* SrO (space group P6_3/mmc): HSE06 calculated direct band gap 4.02 eV, volumetric mass density 4.25 g/cm^3, formation energy with respect to competing phases 63 meV atom⁻¹; vs lab value: SrO (cubic, Fm-3m): density = 5.05 g/cm³; SrO (phase not stated): smallest direct gap = 5.79 eV (2 K, at X)
* Pb5Ta4O15 (space group P-3m1): HSE06 calculated direct band gap 4.07 eV, calculated E_g^SOC 3.88 eV, volumetric mass density 10.22 g/cm^3, formation energy with respect to competing phases 57 meV atom⁻¹